First-principles data

r²SCAN+rVV10 predicts that Im-3m Nb(110) on C2/m MgMoO4(110) (remark: this method failed a lab check: work of separation) has a work of separation (WoS) of 1.90 J/m^2. r²SCAN+rVV10 with HSE06 band edges gives P42/mnm TaO2(110) on P63mc AlN(11-20) (remark: this method failed a lab check: a barrier's change between two metals on one substrate) an n-type SBH of 2.25 eV and a p-type SBH of 3.40 eV. r²SCAN+rVV10 with HSE06 band edges predicts that the orthorhombic Ca2Sn(100)/cubic Na2S(111) interface has a valence band offset ΔEv (positive if lower in Na2S) of 3.77 eV and a conduction band offset ΔEc (positive if lower in Na2S) of 0.563 eV. r²SCAN+rVV10 predicts that monoclinic MoTe2(001) covered by body-centered cubic Nb(110) has a work of separation (WoS) of 1.72 J/m^2, a shortest nearest-neighbor distance across the interface of 2.72 Å and a contact potential difference Φ(Nb) − Φ(MoTe2) of 0.0301 eV. r²SCAN+rVV10 with HSE06 band edges predicts that a PtTeS/Mo0.75W0.25Se2 heterobilayer (remark: this method failed a lab check: barrier for holes) has a valence band offset ΔEv (positive if lower in PtTeS) of 0.812 eV. r²SCAN+rVV10 with HSE06 band edges predicts that the rhombohedral RbHoO2(10-14)/orthorhombic InBr(111) interface (remark: 4f levels left out) has a valence band offset ΔEv (positive if lower in InBr) of -1.92 eV and a conduction band offset ΔEc (positive if lower in InBr) of 1.84 eV. r²SCAN+rVV10 predicts that trigonal Si3N4(10-10) covered by rhombohedral BaTiO3(11-20) has a work of separation (WoS) of 2.75 J/m^2, a shortest nearest-neighbor distance across the interface of 1.67 Å and a dipole-induced potential shift at the interface of -3.21 eV. HSE06 + SOC gives the InGaAs (In fraction 0.0625)/AlPSb (Sb fraction 0.375) interface grown on In0.0625Ga0.9375As(001) a conduction band offset ΔEc (positive if lower in In0.0625Ga0.9375As) of 0.0983 eV, a valence band offset ΔEv (positive if lower in AlP0.625Sb0.375) of 0.0984 eV, a computed Eg(In0.0625Ga0.9375As) of 1.17 eV and a computed Eg(AlP0.625Sb0.375) of 1.37 eV. r2SCAN gives the BeTe(110)–ErSb interface a specific interfacial energy of -0.0479 J/m^2. r²SCAN+rVV10 gives rhombohedral Zr3O(11-23) covered by hexagonal Zr(10-11), lattice match 2 a work of separation (WoS) of 3.97 J/m^2, a shortest nearest-neighbor distance across the interface of 2.26 Å and a contact potential difference Φ(Zr) − Φ(Zr3O) of 0.113 eV. r²SCAN+rVV10 predicts that orthorhombic Ba2ZnAs2(010) covered by cubic HfRu(110) (remark: this method failed a lab check: work of separation) has a work of separation (WoS) of 1.41 J/m^2. a dielectric-dependent hybrid + SOC gives the Sr0.5Ca0.5TiO3/NaNbO3 interface grown on AgNbO3(001) a valence band offset ΔEv (positive if lower in NaNbO3) of 0.232 eV, a computed Eg(Sr0.5Ca0.5TiO3) of 3.63 eV and a computed Eg(NaNbO3) of 3.39 eV.